{"compound": "GaYRb2Br6", "space_group": "R-3, no. 148", "method": "vdW-DF3-opt1", "remark": "without LO-TO splitting", "ω_max(Γ) [1/cm]": 188}
{"compound": "BaFeO3", "space_group": "Pm-3m", "system": "-2.25% biaxial strain in the (001) plane", "method": "PET-OMat-S (machine-learned potential)", "remark": "without LO-TO splitting", "ω_max(Γ) [1/cm]": 473}
{"compound": "CsCl-type LaIn", "space_group": "Pm-3m, no. 221", "method": "r2SCAN", "remark": "without LO-TO splitting", "ω_max(Γ) [1/cm]": 100}
{"compound": "AlCo3Ti2", "space_group": "R-3m, no. 166", "method": "PBEsol", "remark": "without LO-TO splitting", "ω_max(Γ) [1/cm]": 522}
{"compound": "GaCdAgSe3", "space_group": "Cm, no. 8", "system": "on the lattice of AgCdInSe3", "method": "PBEsol", "remark": "without LO-TO splitting", "ω_max(Γ) [1/cm]": 236}
{"compound": "GaRuMg", "space_group": "Pmmm, no. 47", "method": "SG4", "remark": "without LO-TO splitting", "ω_max(Γ) [1/cm]": 323}
{"compound": "NiRhCaSi2", "space_group": "I-4m2, no. 119", "system": "+2.4% uniaxial strain along [110], other dimensions held", "method": "SevenNet-l3i5 (machine-learned potential)", "remark": "without LO-TO splitting", "ω_max(Γ) [1/cm]": 334}
{"compound": "BiP3O4F4", "space_group": "P1, no. 1", "method": "HSE06+D3(BJ)", "remark": "without LO-TO splitting", "ω_max(Γ) [1/cm]": 1080}